CdNiO2 (R-3m) | r²SCAN (remark: doubtful: it includes the strain energy of another functional's geometry) | ΔH_f -1.15 eV per atom
L10 NiFe (P4/mmm), started as Cmmm | DFT-LDA | ΔH_f -0.05 eV per atom
GeSn2N4 (Pm, No. 6) | PET-OMat-S (machine-learned potential) | ΔH_f 0.18 eV per atom
Li3Cu5O4 (C2, No. 5) | MACE-MPA-0 (machine-learned potential) | ΔH_f -1.00 eV per atom
Ga2TeSe (P-6m2) | optB86b-vdW (remark: doubtful: it includes the strain energy of another functional's geometry) | ΔH_f -0.41 eV per atom
PbSi2CGe2 (P3m1, No. 156) | GGA-PBE (remark: doubtful: it includes the strain energy of another functional's geometry) | ΔH_f 0.27 eV per atom
CdSn2Zn3O6 (Pmm2, No. 25) | LAK (remark: doubtful: it includes the strain energy of another functional's geometry) | ΔH_f -1.35 eV per atom
La2Sc2GeSi (I4mm, No. 107) | GGA-PBE (remark: doubtful: it includes the strain energy of another functional's geometry) | ΔH_f -0.65 eV per atom